Computed values

Formula; Case; Theory; Remark; Result
surface decomposition of CH3C* to CH2C* + H* on the Si termination of tetragonal-phase MoSi2(112); -; RPBE//rev-vdW-DF2; -; reaction barrier measured from the adsorbed reactant 1.36 eV
aqueous-phase silicon–nitrogen bond hydrolysis assisted by NH3 in silicon nitride modeled as the Si(NH2)2(OH)-NHSiH3 cluster; 1 M etchant, 3 more waters treated explicitly, associative channel; LC-ωPBE-D3(BJ)/SMD//B3LYP-D4; this method missed its lab check; "Gibbs energy change ΔG for forming the prereaction complex from the separated reactants at 25 °C 20.6 kJ/mol; Gibbs energy of activation for TS1 measured from the separated reactants (Si-O formation and H transfer, 25 °C) 52.7 kJ/mol; Gibbs free energy of the first intermediate (adduct) relative to the separated reactants at 25 °C 52.8 kJ/mol; Gibbs energy ΔG of the 2nd intermediate (addition complex) relative to the infinitely separated reactants at 25 °C -3.9 kJ/mol; Gibbs free energy of TS3 (H transfer) relative to the separated reactants at 25 °C 37.3 kJ/mol; relative Gibbs energy of intermediate 3 (adduct, 25 °C, separated reactants = 0) 37.2 kJ/mol"
amorphous multicomponent oxide with In, Ga and Zn cations in a mole ratio of 2:1:1; "Ga atom (bonded to 4 O; 3.41 Å from the defect) at an O vacancy (charge 0; the missing O was bonded to 2 In and 2 Zn; nearest metals Zn at 1.6 Å, Zn at 1.9 Å, In at 2.1 Å, In at 2.5 Å and Ga at 3.4 Å)"; r²SCAN; "not checked against measurements; a learned potential made the glass; with the core hole its sign may differ"; "initial-state Ga 1s core-level shift (CLS) from the mean Ga binding energy in the defect-free film -0.28 eV; Ga 1s binding energy shift without final-state effects, relative to the same atom in the absence of the defect 0.03 eV"
gaseous HfO; name: hafnium monoxide; ωB97X-D3(BJ); -; "charge on the Hf atom from Hirshfeld population analysis (HPA) 0.47 e; charge on the O atom from Hirshfeld population analysis (HPA) -0.47 e"